Crystal & Case & Method & Shortest Mn–NH3 bond length [angstrom] & Longest Mn–NH3 bond length [angstrom] & Mn–O(water) bond distance [angstrom] \\
\hline
[Mn(NH$_3$)$_5$(H$_2$O)]3+ (solvent: water) & six-coordinate octahedral, quintet spin state & B3LYP-D4/C-PCM with no outer waters & 2.044 & 2.243 & 2.294 \\